Calculated properties

Hf$_{2}$Zr$_{3}$TiN$_{6}$ (space group Cm), (001) in-plane biaxial strain of +1.5% / PBEsol / a 10.69 angstrom / lattice constant b 3.215 angstrom / unit-cell parameter c 8.964 angstrom / volumetric mass density 9.162 g/cm3 / average distance from each atom to its closest neighbor 2.216 angstrom / shortest N–neighbor distance in the first coordination shell 2.184 angstrom
Zn$_{2}$HfSnO$_{6}$ (space group R3), -0.5% axial strain in the [0001] direction / PBE / a 5.344 angstrom / unit-cell parameter c 14.30 angstrom / volumetric mass density 7.379 g/cm3 / average distance from each atom to its closest neighbor 2.017 angstrom / shortest Zn–neighbor distance in the first coordination shell 1.993 angstrom / longest Zn bond length in the first coordination shell 2.016 angstrom
Cu$_{2}$MgSiO$_{4}$ (space group P$\bar{3}$m1), P = 3 GPa / PBE / a 2.921 angstrom / unit-cell parameter c 11.62 angstrom / volumetric mass density 4.707 g/cm3 / average distance from each atom to its closest neighbor 1.848 angstrom / shortest Si–neighbor distance in the first coordination shell 1.903 angstrom / longest Si bond length in the first coordination shell 1.903 angstrom
TiTa$_{2}$NbCo$_{8}$ (space group R3m), +0.8% axial strain in the [0001] direction / PBEsol / a 4.673 angstrom / unit-cell parameter c 23.12 angstrom / volumetric mass density 11.10 g/cm3 / average distance from each atom to its closest neighbor 2.450 angstrom / shortest Co–neighbor distance in the first coordination shell 2.310 angstrom / longest Co bond length in the first coordination shell 2.364 angstrom